Calculated properties

LAK ΔSCF on r²SCAN geometries run on melt-quenched amorphous InGaZnO₄ (quench rate 270 K/ps), O atom (of a hydroxyl; neighbours Ga at 1.85 Å (which has 4 O), Zn at 1.99 Å (4 O); H at 0.975 Å; 0.98 Å from the defect) at an O vacancy holding two H (charge +2; as one H on metal and a hydroxyl; the missing O was bonded to 1 In, 1 Ga and 2 Zn; nearest metals Ga at 1.8 Å, In at 2.1 Å, Zn at 2.4 Å, Zn at 2.5 Å and In at 3.5 Å) (remark: a learned potential made the glass; without the cell's charged background, about 0.2 eV higher per unit of positive charge) finished: O 1s core-level shift (CLS) from the mean O binding energy in the pristine film = 2.15 eV